PBEsol predicts that Rb2KInF6 in Fm-3m (remark: doubtful) has a harmonic mean of the directional hole effective masses of 2.151 m_0. PBEsol gives zinc-blende gallium arsenide in F$\bar{4}$3m, no. 216 a harmonic mean of the directional hole effective masses of 0.065 m_0. When GaAs (F-43m) is measured, the hole mass is 0.51 m_e (300 K). GFN1-xTB (tight binding) gives SnGeSi4 in Imm2 (-2.25% biaxial strain in the (001) plane, other dimensions held) a ΔE vs. the undeformed cell of 13.94 meV/atom and an avg. in-plane stress (+ = tension) of -4.394 GPa. PBE predicts that ZrHfO4 in P4/mmm (on the lattice of ZrTiO4) has a harmonic mean of the directional hole effective masses of 0.704 m_0. HSE06 predicts that SrO in P4/nmm has a calculated band gap of 4.61 eV. In experiments on SrO (Fm-3m), the band gap is 5.8 eV. LDA predicts that an ultrathin sheet of MoReS$_4$ (-3% equibiaxial in-plane strain) has a work function φ of 4.67 eV. PBE+D3(BJ) predicts that Al6AsP2Sb3 in Cm (-1.6% uniaxial strain along [001]) (remark: doubtful: it includes the strain energy of another functional's geometry) has a ΔE vs. the undeformed cell of -0.584 meV/atom. SevenNet-l3i5 (machine-learned potential) gives GeScSbS4 in I-4m2 a lowest optical phonon frequency at Γ (imaginary shown as negative) of -164.9 cm-1.